DFT results

## BaTiO3 in Pm-3m, on the lattice of PbTiO3
GW (G0W0@PBE) results
calculated energy gap: 3.24 eV
measured: unstrained BaTiO3 (Pm-3m): band gap 3.41 eV (thermal gap from high-temperature equilibrium conductivity (above 600 C), conductivity minimum vs PO2)

## InAl₅N₆ in Cm
r2SCAN results
a-axis lattice constant: 11.66 angstrom
unit cell dimension b: 3.165 angstrom
cell parameter along the c axis: 7.519 angstrom
ρ: 4.129 g/cm³
average nearest-neighbor distance: 1.901 angstrom
lattice parameter β (conventional cell): 104.6 degrees